{"formula": "SnSTe", "sg": "R3̄m", "xc": "HSE06+D3(BJ)", "computed energy band gap [eV]": 0.00}
{"formula": "NbRuCu intermetallic", "sg": "I4mm", "xc": "optB88-vdW", "volume per atom [Å³ per atom]": 14.9}
{"formula": "LaTlS2", "sg": "R3m", "xc": "PBEsol", "remark": "without LO-TO splitting", "ω_max(Γ) [1/cm]": 239}
{"formula": "neodymium gold zinc silicide Nd₂AuZnSi₂", "sg": "P6̄m2", "xc": "PBEsol", "a-axis length [angstrom]": 4.251, "cell parameter along the c axis [angstrom]": 8.102, "volumetric mass density [g/cc]": 7.948, "average nearest-neighbor distance [angstrom]": 2.691, "shortest bond length from Si to its first coordination sphere [angstrom]": 2.455, "longest Si bond length in the first coordination shell [angstrom]": 2.455}
{"formula": "Ni₂AuAg₃ intermetallic", "sg": "P4/mmm", "xc": "r2SCAN", "frequency of the lowest Γ-point optical mode (negative values denote imaginary frequencies) [1/cm]": 53.29}
{"formula": "KLu2FeO6", "sg": "R-3", "xc": "PBEsol", "frequency of the lowest Γ-point optical mode (negative values denote imaginary frequencies) [1/cm]": 69.61}
{"formula": "TaNiGa", "sg": "I4mm", "xc": "optPBE-vdW", "computed energy band gap [eV]": 0.00}
{"formula": "cesium rubidium gallium fluoride Cs₂RbGaF₆", "sg": "C2/m", "xc": "PBEsol", "bulk modulus K [GPa]": 37}
{"formula": "copper cobalt phosphide CuCoP", "sg": "F4̄3m", "xc": "HSE06", "remark": "without LO-TO splitting", "ω_max(Γ) [1/cm]": 353}
{"formula": "radium barium strontium selenide Ra₂Ba₃SrSe₆", "sg": "Cm", "xc": "PBEsol", "remark": "doubtful: it relaxed to a cell whose proportions differ from the given one's by over 8%", "direction-averaged hole mass mh (harmonic mean) [mₑ]": 0.447, "Voigt–Reuss–Hill shear modulus [GPa]": 22.49, "Hill Young's modulus EH [GPa]": 56.76, "maximum zone-centre vibrational frequency of the computational cell [1/cm]": 157.9, "excess enthalpy over a mechanical mixture of P3̄m1 RaSr₂Se₃ and P3̄m1 RaBa₂Se₃ [meV atom⁻¹]": 4.808, "polycrystalline Poisson's ratio ν (Hill average)": 0.262}
{"formula": "NSe", "sg": "C2/c", "case": "at 1 GPa", "xc": "rVV10", "remark": "without LO-TO splitting", "ω_max(Γ) [1/cm]": 745}
{"formula": "indium aluminum nitride InAl₂N₃", "sg": "I4̄m2", "case": "(001) in-plane biaxial strain of -0.5%", "xc": "MACE-MPA-0 (machine-learned potential)", "strain-induced change in total energy [meV atom⁻¹]": 0.398, "average in-plane stress (tensile positive) [GPa]": -1.056}